3C-SiC (#216), Ta_C
functional: DD-RSH-CAM
dNN(Ta–C) at q = +3: 2.10 angstrom
off-center displacement of Ta (charge state +3): 1.37 angstrom
dNN(Ta–Si) at q = +1: 2.30 angstrom
off-center displacement of Ta (charge state +1): 0.99 angstrom
dNN(Ta–C) at q = 0: 2.28 angstrom
off-center displacement of Ta (charge state 0): 1.06 angstrom